DFT results

monoclinic HfO2 (P21/c), Si on Hf's site next to a vacancy of Hf, charge -3, spin 1/2, about C1 symmetry, nucleus: O with 4 Hf at 2.13 to 2.24 Å, 2.75 Å from the atom with the most spin by r2SCAN on HSE06 geometries → eQV_zz/h at the ¹⁷O nucleus -0.59 MHz, spin density integrated over the atom's Voronoi cell 0.018 electrons
bixbyite In2O3 (Ia-3), S on O's site, charge +1, spin 1/2, about C1 symmetry, nucleus: O with 4 In at 2.23 to 2.34 Å and 1 S at 2.38 Å, 2.38 Å from the atom with the most spin by r2SCAN on HSE06 geometries (remark: this charge is never the stable one) → eQV_zz/h at the ¹⁷O nucleus -5.19 MHz, spin density integrated over the atom's Voronoi cell 0.378 electrons
orthorhombic Hf0.5Zr0.5O2(100) on amorphous SiO2, O atom (bonded to 1 H at 0.97 Å, 1 Hf at 2.08 Å and 1 Zr at 2.20 Å; bonded to the added H; 3.2 Å into the orthorhombic Hf0.5Zr0.5O2 from the interface) at interstitial H (charge +1; 2.2 Å into the orthorhombic Hf0.5Zr0.5O2 from the interface) in a stack by HSE06 ΔSCF (remark: atoms' shifts narrowly missed their lab check; one small model of the interface; the alloy is an ordered stand-in) → ΔEB(O 1s) relative to the same atom in the defect-free system 2.10 eV
wurtzite gallium nitride (P63mc, no. 186), complex formed by an interstitial H atom and an interstitial H atom, charge 0, C3v symmetry, local vibrational mode: the 2nd highest of 3, mainly a rattling of the whole H2 molecule, 2-fold degenerate by PBEsol at r2SCAN's lattice → harmonic vibrational frequency 1160 cm-1
GaSe monolayer, free-standing, with one top-side Se point vacancy and one Ir atom by HSE06+rVV10 on r2SCAN+rVV10 geometries (remark: not checked against measurements; a trap on the path costs more to leave; from below, a trap on the path costs more to leave; assumes that the spin changes freely; leaving the opening costs more) → Ea for penetration of the sheet from above, from the landing site 4.09 eV, through-layer migration barrier for an atom landing on the lower face, relative to its landing site 0.15 eV
a-InZnO (In:Zn = 1:3), In atom (bonded to 6 O at 2.13 to 2.38 Å), defect-free, melt-quenched sample 2 by LAK on r2SCAN geometries (remark: such values missed their lab check, which had only other elements; a learned potential made the glass) → quadrupole coupling constant C_Q of ¹¹⁵In 119 MHz
beta-silicon nitride, Si-site vanadium, charge state -1, 2 unpaired electrons, free-carrier scattering neglected, defect concentration 1 × 10²⁰ cm⁻³, directionally averaged by r2SCAN + T-matrix and Boltzmann transport (remark: this method missed its lab check on dopants that give free carriers; the defect's scattering is probably a little low; leaves out scattering by the defect's spin or reorientation; this method makes the pure crystal's conductivity far too high; a defect's relative effect may be much too large) → lattice thermal conductivity reduction at room temperature 59 %
gas-phase reaction ZnH(NEtMe) → ZnH + NEtMe by a collision-limit estimate on r2SCAN-D4//PBE0-D3(BJ) (remark: not checked against measurements) → log10 of an upper bound on the high-pressure rate constant in s⁻¹ at 200 °C -12.2, log10 of an upper bound on the high-pressure rate constant in s⁻¹ at 300 °C -6.9, log10 of an upper bound on the high-pressure rate constant in s⁻¹ at 400 °C -3.2
the gas-phase oxidative addition RhCp(CO) + SiH2Cl2 → Rh(SiH2Cl)CpCl(CO) by ωB97X-D3(BJ) → ΔS of reaction at 1 bar and 298 K -179.5 J/(mol K), zero-point energy correction to the reaction enthalpy 8.5 kJ mol⁻¹
alpha-cristobalite SiO2 (101) surface carrying 4.9 × 10¹⁴ NH2/cm², band of the rock of CH2 bonded to C and N (mixed with the rock of CH3 bonded to C; rock of CH3 bonded to N; the higher in wavenumber of 2 such; one mode per cell) at the reacting site after the step N-H* + Hf(NEtMe)4 → N-Hf(NEtMe)3* + HNEtMe, supercell cross-section 1.6 nm² by r2SCAN+rVV10 (remark: not checked against measurements; one of several forms of this termination; the product may have lower forms) → out-of-plane IR intensity per cell 0.9 km/mol
CH3CHNHCH3 adsorbed on the Ni/Si-terminated NiSi(111) surface by rev-vdW-DF2 → minimum adsorbate–surface C–Si distance 1.96 Å, minimum adsorbate–surface N–Si distance 2.06 Å, length of the C–C bond in the adsorbed state 1.52 Å, max. C-N bond length (adsorbate) 1.51 Å
Ta (tantalum) (Im-3m, no. 229), freestanding [100]-oriented nanowire, 1.32 nm in diameter,, 25 atoms/cell by PBEsol on rescaled r2SCAN geometries (remark: not checked against measurements) → energy per atom relative to the bulk crystal at 0 K 0.943 eV atom⁻¹, excess energy per unit nominal surface area at 0 K 2.80 J m⁻²
initially bare Si(100), with buckled dimers (p(2×2)), then modified (added F: 10.2 per nm²), recoil ejection of F from the surface, kick along the outward normal to the F atom, which has 1 F-Si bond to the surface and is outermost, 1.18 nm² cell at 0 K, one trajectory after a recoil of 6.874 eV by r2SCAN molecular dynamics → magnetization integrated over the atomic spheres of the F at 6.77 fs 0.00 Bohr magnetons, magnetization integrated over the atomic spheres of the F at 15.04 fs 0.00 Bohr magnetons, magnetization integrated over the atomic spheres of the F at 25.81 fs 0.39 Bohr magnetons, magnetization integrated over the atomic spheres of the F at 37.34 fs 0.54 Bohr magnetons, magnetization integrated over the atomic spheres of the F at 54.46 fs 0.59 Bohr magnetons
4H-silicon carbide, interstitial Ti atom, 4H polytype, charge +3, spin 1/2, about Cs symmetry, nucleus: Si with 4 C at 1.77 to 2.13 Å and 1 Ti at 2.23 Å, 2.23 Å from the atom with the most spin by DD-PBE0 on HSE06 geometries → spin density integrated over the atom's Voronoi cell 0.040 electrons
a-InGaO (In:Ga = 2:1), O atom (bonded to 2 In and 1 Ga at 1.85 to 2.12 Å), defect-free, melt-quenched sample 1 by r2SCAN meta-GGA (remark: such values missed their lab check; a learned potential made the glass) → C_Q(¹⁷O) 4.99 MHz, asymmetry parameter η of the electric field gradient tensor 0.70
isolated system of one neutral zinc atom and one neutral gallium atom, lowest state found, E(AB) − E(A) − E(B) by scalar-relativistic Hartree-Fock (remark: not checked against measurements) → two-body interaction energy at 0.6 Å separation 810.4 eV, two-body interaction energy at 0.7 Å separation 470.2 eV, two-body interaction energy at 0.8 Å separation 282.6 eV, two-body interaction energy at 0.9 Å separation 172.8 eV, two-body interaction energy at 1 Å separation 102.4 eV, two-body interaction energy at 1.1 Å separation 62.73 eV
NH on a clean germanium (100) surface, p(2×2) reconstruction with asymmetric (buckled) dimers, molecular adsorbate, areal density 0.78 nm⁻² by r2SCAN+rVV10 (remark: at best metastable, as a reacted form is lower in r2SCAN+rVV10) → surface preparation energy (distortion to the adsorption geometry) 0.83 eV, deformation energy of the adsorbate 0.01 eV, interaction energy (E_int) of the distorted fragments, adsorbate and surface -4.51 eV, non-local dispersion part of the adsorption energy -0.10 eV, zero-point vibrational energy difference upon adsorption 0.20 eV, highest harmonic vibrational frequency of the adsorbate 3424 cm-1
butanal adsorbed on bare monoclinic WO3(001), molecular adsorbate, areal density 0.92 nm⁻² by r2SCAN+rVV10 → adsorbate charge state from Bader charge analysis (net charge, electron gain negative) 0.09 e, vacuum-level change caused by the adsorbate -1.09 eV
ligand exchange [TaO(OH)3(H2O)2] + C7H5NO4 → [Ta(C7H3NO4)(OH)3(H2O)] + 2 H2O in water, ligand, in any protonation state: dipicolinate by ωB97M-V/SMD//B3LYP-D4 with 12 explicit outer waters (remark: not checked against measurements, and ωB97M-V/SMD's mean absolute error on binding constants is 1.8 log units) → log K at 25 °C 13.2, standard free energy of reaction (ΔG°_r, 25 °C) -75.3 kJ mol⁻¹
gaseous GaH(NH3), name: amminehydridogallium by ωB97M-V//ωB97X-D3(BJ) → multiplicity of the electronic ground state 1
cyclo[CCCH2CHCHCHCHCH] adsorbed on Si-terminated IrSi(011) (axes b < a < c) by optB88-vdW//rev-vdW-DF2 (remark: the same calculation in rev-vdW-DF2 missed its lab check) → energy of formation from CH4(g) and H2(g) 8.76 eV
additional O atom in a-Ti42Si8N50, in one cell, at the highest saddle of the easiest endless path, with nearby atoms Ti 1.88, Ti 2.02, Si 2.25 Å away, without zero-point energy by RPBE on rescaled r2SCAN geometries (remark: not checked against measurements; for H in metallic glasses such barriers are mostly above the measured ones; a learned potential made the glass) → per-atom activation energy of the permeation coefficient with spin-triplet O2 gas as the reference -1.39 eV, activation energy of the diffusion coefficient 2.76 eV
ZnSe (zinc selenide) (F-43m, no. 216), 60° perfect dislocation, Burgers vector 1/2⟨110⟩, line along ⟨110⟩, glide plane (111), core structure: glide set, with a 5/7 ring and a single period, dipole array with cores 20 Å apart by r2SCAN meta-GGA (remark: not checked against measurements) → minimum Zn-Se bond length in the Se core 2.38 Å, maximum Zn–Se bond length at the Se core 2.61 Å, Se-Se bond length at the Se core 2.43 Å
one Pb atom on free-standing monolayer 1H-WSe2 with one W vacancy by r2SCAN+rVV10 (remark: not checked against measurements; assumes that the spin changes freely; leaving the opening costs more) → through-sheet diffusion barrier from the deepest site 1.52 eV